DFT results

1. Sn2ScTaO6 (space group Fm-3m, No. 225), 5 GPa: LAK average volume per atom 13 Å³ per atom
2. GeSe (space group F-43m, No. 216): rev-vdW-DF2 average DOS within approximately ±0.2 eV of the Fermi level 0.200 states/eV per atom, avg. Fermi velocity vF 3.632 10⁵ m/s, energy per atom referenced to the Pnma structure 300.8 meV per atom
3. Ga2AlSb3 (space group Imm2), +3% uniaxial strain along [100], other dimensions held: PBE (remark: doubtful: the gap is so narrow that the bands may be crossed or inverted) calculated direct band gap 0.018 eV
4. anatase (TiO2): PBE calculated bandgap energy 2.1 eV; vs expt.: band gap = 3.23 eV (anatase)